When BaIr3B2 (space group P6/mmm) is calculated with SG4 (remark: without LO-TO splitting), the highest optical phonon frequency at Γ is 640 cm^-1.
We ran r²SCAN on C2 Nb3 Si2 V1 (space group No. 156) (using the Nb₃VGa₂C₂ cell parameters) and found that its e-ph resistivity at 300 K (I ∥ ab) is 25.63 micro-ohm cm, its phonon contribution to the c-axis resistivity at 300 K is 77.87 micro-ohm cm, its dimensionless electron–phonon coupling λ_el-ph is 0.765 and its electron mean free path at 300 K is 3.468 nm.
We ran PBEsol on Al3 Bi2 O6 Sb1 (space group No. 12) and found that its average distance from Bi to its 2 nearest neighbors is 2.395 Å and its average distance from Sb to its 2 nearest neighbors is 2.349 Å.
When Cl2 F1 Rb1 (space group No. 123) is calculated with r²SCAN, the electron effective mass m* is 0.54 mₑ.
When Ca2 Mg1 O3 (space group No. 164) is calculated with r²SCAN, the electron effective mass m* is 0.69 mₑ.
We ran PBEsol on Ag2 Nb1 Ta2 W1 (space group No. 65) and found that its average DOS within approximately ±0.2 eV of the Fermi level is 0.578 states/eV per atom, its arithmetic mean of the Voigt and Reuss shear moduli is 46.08 GPa, its VRH Young's modulus is 127.6 GPa, its direction-averaged Drude plasma frequency is 3.513 eV, its ρ_0λ averaged over transport directions is 16.62 10⁻¹⁶ Ω m² and its VRH Poisson's ratio is 0.385.
We ran r²SCAN on 15R-zinc sulfide (space group No. 160) (+1.6% (0001) biaxial strain) and found that its computed minimum direct band gap is 2.658 eV. As measured, unstrained ZnS (sphalerite, F-43m) has a band gap of 3.6 eV (at Γ).
We ran rSCAN on Al1 As1 B3 P3 (space group No. 6) and found that its computed minimum direct band gap is 0.811 eV.